With one-shot HSE06 on r²SCAN+rVV10 orbitals and geometries, we obtain for a slab model of the orthorhombic Pca21 ZrO$_2$ (001) surface (free-standing, 6 cation layers) (1 Ce_Zr per 1×2 surface cell (53 Å²) in cation layer 1 from the P+ surface, 2 × (OH⁻ on P+, H⁺ on P−) adsorbed per cell, polar axis ∥ [001]) (remark: not checked against measurements) a Ce incorporation energy per Ce (fluorite CeO$_2$ in, monoclinic ZrO$_2$ out) of -0.190 eV per Ce.
Calculations on the gas-phase ion-pair formation e⁻ + PH(NMe2) → PH⁻ + NMe2⁺ (rearranged) + e⁻ with PBE0-D3(BJ)//ωB97X-D3(BJ) (remark: not checked against measurements) yield a thermochemical onset at 0 K of 7.81 eV.